With ωB97M-V/SMD//B3LYP-D4, we obtain for the bond-cleaving attack of HF, accompanied by HCl, on the Si–N bond of the Si3N4 cluster model Si(NHSiH3)(NH2)2-NHSiH3 in water (associative route in 1 M pre-associated etchant with 3 extra explicit solvent waters) (remark: this method missed its lab check) a Gibbs energy of the third reaction intermediate (adduct) minus the summed Gibbs energies of the individual reactants at 25 °C of -127.9 kJ/mol, a ΔG_TS4 relative to the sum of the isolated reactants (Si-N scission, T = 25 °C) of -119.5 kJ/mol and a G_rel of the product complex (25 °C, reference: infinitely separated reactants) of -132.5 kJ/mol.
With ωB97M-V/SMD//B3LYP-D4, we obtain for the H3O⁺-assisted cleavage of the Si–N bond of SiF3-NHSi(NH2)3 (a Si3N4 model cluster) by HF in water (associative route in 1 M pre-associated etchant with 3 extra explicit solvent waters) (remark: this method missed its lab check) a Gibbs energy of the third reaction intermediate (adduct) minus the summed Gibbs energies of the individual reactants at 25 °C of -93.3 kJ/mol, a G(INT4, adduct) − G(separated reactants) at 25 °C of -83.4 kJ/mol, a relative Gibbs energy of transition state 5 (Si–N scission, 25 °C, separated reactants = 0) of -75.0 kJ/mol and a G_rel of the product complex (25 °C, reference: infinitely separated reactants) of -101.1 kJ/mol.
With PBE0-D3(BJ)/SMD//B3LYP-D4, we obtain for aqueous-phase rupture of the Si–O linkage by HF in gallium silicate modeled as the cluster SiF3-OGa(OH)2(H2O) (explicit solvation by 3 further H2O, 1 mol dm⁻³ etchant, by an associative mechanism) (remark: this method missed its lab check; includes the metal's uptake of water; the metal may hold too few waters; forms with a further bridge, which can be much lower, were left out) a Gibbs energy of the third reaction intermediate (adduct) minus the summed Gibbs energies of the individual reactants at 25 °C of -15.8 kJ/mol, a G(INT4, adduct) − G(separated reactants) at 25 °C of -8.3 kJ/mol, a relative Gibbs energy of transition state 5 (Si–O scission, 25 °C, separated reactants = 0) of 18.3 kJ/mol and a G_rel of the product complex (25 °C, reference: infinitely separated reactants) of -1.7 kJ/mol.
With ωB97M-V/SMD//B3LYP-D4, we obtain for aqueous Si-O scission with H3PO4 as the etching species (SiF3-OSi(OH)3 cluster for SiO2) (explicit solvation by 2 further H2O, 1 mol dm⁻³ etchant, by an associative mechanism) (remark: this method missed its lab check) a Gibbs energy of the third reaction intermediate (adduct) minus the summed Gibbs energies of the individual reactants at 25 °C of 35.4 kJ/mol and a G_rel of the product complex (25 °C, reference: infinitely separated reactants) of 27.2 kJ/mol.
Calculations on the aqueous Si-N bond scission in Si(OSiH3)(NH2)2-NHSiH3, a silicon oxynitride cluster, by HF in the presence of HCl (associative route in 1 M pre-associated etchant with 3 extra explicit solvent waters) with r2SCAN-D4/SMD//B3LYP-D4 (remark: this method missed its lab check) yield a Gibbs energy of the third reaction intermediate (adduct) minus the summed Gibbs energies of the individual reactants at 25 °C of -126.9 kJ/mol, a ΔG_TS4 relative to the sum of the isolated reactants (Si-N scission, T = 25 °C) of -99.7 kJ/mol and a G_rel of the product complex (25 °C, reference: infinitely separated reactants) of -125.9 kJ/mol.